[DFT-r2SCAN] CaRuAl4Si2 [P4/mmm]: mean Bader basin volume (Ca) = 13.7 Å³, mean Bader basin volume (Ru) = 37.0 Å³, mean Bader basin volume (Al) = 8.1 Å³, mean Bader basin volume (Si) = 29.5 Å³
[r2SCAN+rVV10 shifted to the HSE06 gap] UI3Br [Cmcm]: refractive index at long wavelengths = 2.03, electronic permittivity = 4.14, refractive index at 589 nm = 2.13, birefringence at long wavelengths = 0.150, birefringence at 589 nm = 0.187, onset of direct absorption at 1 per μm = 2.92 eV
[DFT-r2SCAN] Ga4AuIrSc2 [Amm2]: states at the Fermi level per eV per atom of its element (Sc 3d) = 0.64, states at the Fermi level per eV per atom of its element (Ir 5d) = 0.37, states at the Fermi level per eV per atom of its element (Au 5d) = 0.069, states at the Fermi level per eV per atom of its element (Ga 4s) = 0.020, states at the Fermi level per eV per atom of its element (Ga 4p) = 0.22
[r2SCAN+U+rVV10] TiCaCsBr6 [C2]: mean spins with what they induce (Ti) = 1 μB
[DFT-r2SCAN] Cs2PdSe2O6 [C2/m]: volume = 21.7 Å³/atom
[DFT-r2SCAN] Rh3Mg5 [I4/mmm]: formation energy = -0.42 eV/atom
[r2SCAN+rVV10] BaSr3Pd [P-1]: electrons per atom (filled shells, Ba 5p) = 6.0, band centre from the Fermi level (filled shells, Ba 5p) = -14.53 eV, electrons per atom (filled shells, Pd 4d) = 9.7, band centre from the Fermi level (filled shells, Pd 4d) = -3.07 eV
[DFT-r2SCAN] CoCuGeS4 [Imma]: mean Bader charge (Cu) = 0.58 e, mean Bader charge (Co) = 0.83 e, mean Bader charge (Ge) = 1.41 e, mean Bader charge (S) = -0.71 e
[r2SCAN+U] NpUNa2O6 [P21/c]: nearest neighbours (Np–O) = 2.07 Å, nearest neighbours (U–O) = 2.07 Å, nearest neighbours (Na–O) = 2.38 Å
[r2SCAN with spin–orbit coupling] NbHfBiO6 [P42nm]: valence spin splitting = 15 meV, conduction spin splitting = 95 meV, conduction spin splitting coefficient α = 0.64 eV Å
[DFT-r2SCAN] Rh2SrSb [R-3m]: nearest neighbours (Rh–Sb) = 2.64 Å, nearest neighbours (Sr–Rh) = 3.10 Å
[DFT-HSE06] FrPbF3 [R3c]: calculated band gap = 4.47 eV
[r2SCAN+rVV10] Ba4Sb2O [I4mm]: shear modulus = 21.1 GPa, Young's modulus = 53.1 GPa, Poisson ratio = 0.26, density = 5.33 g/cm³, hydrostatic bulk modulus = 36.7 GPa, universal anisotropy index = 0.13
[DFT-r2SCAN] GaSc3O6 [R-3]: nearest neighbours (Ga–O) = 1.97 Å, nearest neighbours (Sc–O) = 2.05 Å
[DFT-HSE06] CuFr4Si2O7 [P-1]: sizes of the largest moments within atomic spheres (Cu) = 0.68 μB
[r2SCAN+rVV10] C4H5N3S [P21/c]: electron mass (along b) = 6.6 m_e, electron mass (at 2° from [10−1]) = 16 m_e, electron mass (at 24° from the normal to the bc plane) = 21 m_e